Calculated properties

| Formula | Symmetry | Case | Functional | Remark | Result |
|---|---|---|---|---|---|
| Ru | P63/mmc, hexagonal | substrate-free layer, 0.68 nm thick, parallel to the (11-20) plane, 5 layers of atoms, upper face decorated with ordered fluorine adatoms (5 nm⁻²), J ∥ [1-100], T = 300 K | r2SCAN meta-GGA | not checked against measurements; magnetic here, unlike the bulk, perhaps spuriously; functionals differ widely on its moments | G_ball/W (ΔEF = -0.2 eV) 6.27 G₀/nm; G_ball/W (ΔEF = -0.1 eV) 6.08 G₀/nm; G_ball/W (ΔEF = +0.1 eV) 5.30 G₀/nm; G_ball/W (ΔEF = +0.2 eV) 4.60 G₀/nm |
| reaction Si3H8* → SiH3SiH2* + SiH3* on Co/Si-terminated CoSi(100) precovered with 1.9 (EtCp) per nm² | - | lateral cell area: 1.56 nm² | rev-vdW-DF2 | - | breaking Si–Si bond length in the transition state 3.46 angstrom; abs(ν_imag) at the TS, rigid slab 127 cm-1; net QTAIM charge on the adsorbate in the transition state -0.03 e; zero-point energy contribution to the forward activation barrier -0.01 eV |
| a-SiO2 between two Mo(110) contacts (1.8 extra O/nm²) | - | O atom (bonded to 2 Si at 1.62 Å and 1 La at 2.91 Å; bonded to the added La; 3.8 Å into the amorphous SiO2 from the electrode's outer plane) at La on Mo's site (1.6 Å into the amorphous SiO2 from the electrode's outer plane) in a stack | PBEsol ΔSCF on r²SCAN geometries | atoms' shifts narrowly missed their lab check; one small model of the interface; the stack has a lower, rebuilt form; includes a wider rearrangement of the stack; atoms move off their sites | defect-induced shift in the O 1s binding energy of the same atom 0.60 eV; initial-state O 1s binding energy shift relative to the same atom in the defect-free structure 0.93 eV; O 1s chemical shift due to final-state effects, relative to the same atom in the defect-free system -0.33 eV |
| SiFI(ads) → SiF(ads) + I(ads) on Si-terminated Mo5Si3(110) | - | - | RPBE//rev-vdW-DF2 | not checked against measurements | reaction energy for separately adsorbed reactants and products -0.42 eV |
| hfac adsorbed on Ir(100) | - | hfac: hexafluoroacetylacetonate | optB88-vdW//rev-vdW-DF2 | the same calculation in rev-vdW-DF2 missed its lab check | formation energy (gas-phase reference states: H2O, CH4, HF, H2) 7.58 eV |
| α-cristobalite SiO2(101) surface with a single-silanol density of 4.9 nm⁻² | - | reaction O-Mn(C5H5)* + H2 → O-MnH* + CpH (co-reactant's ligand exchange; following O-H* + MnCp2 → O-Mn(C5H5)* + CpH; the grafted Mn is bonded to one O and one OH of the surface), lateral cell area of 1.63 nm² | ωB97M-V//r²SCAN+rVV10 | not checked against measurements; a second program differs on some of this step's energies; the reference surface isn't in its lowest form; the reference surface relaxed to a lower form | reaction energy from separated reactants to separated products 1.15 eV; reaction energy excluding product desorption (separated reactants to adsorbed products) 0.43 eV; energy required to desorb the gaseous product 0.72 eV |
| Si-I | - | Na_i–Au_Si center, charge -1, spin 1/2, about C1 symmetry, nucleus: Si with 4 Si at 2.35 to 2.36 Å, 3.83 Å from the atom with the most spin | HSE06 hybrid DFT | - | Voronoi atomic spin population ρ 0.027 electrons; PAW-sphere s spin population of the atom 0.003 electrons; p-orbital spin population in the atom's PAW sphere 0.010 electrons; atomic d spin population ρd (PAW sphere) 0.001 electrons |
| Al7BN8 | Cm, monoclinic | Ta_i center, alloy with an ordered atomic arrangement | DD-RSH-CAM | a lower state may be missing; the guest may have taken a host atom's site; this method missed its lab check on levels | spectral width of the emission at T = 300 K (h⁺ capture, initial q = +2) 0.62 eV |